DFT results

Compound; Symmetry; System; Method; Drude plasma frequency [eV]
Ba6NiIn2; P-62m; wavelength: 633, thickness: 10; PBEsol, from the optical spectrum; 1.80
Th2As3S; Pmma; -; r2SCAN+rVV10, from the optical spectrum; 4.73
MgAuGa; Pnma; -; r2SCAN, from the optical spectrum; 5.84
Zr₄Mo; P1̄; -; r2SCAN, from the optical spectrum; 3.34
Cu2In9N8; I-4m2; -; r2SCAN, from the optical spectrum; 1.76
SrCa₄Ir; I4/m; -; r2SCAN, from the optical spectrum; 2.94
Ba3NTe; P63/mmc; -; r2SCAN+rVV10, from the optical spectrum; 2.63
Sr₂Ca₃Si₅; Cmcm; -; r2SCAN, from the optical spectrum; 2.41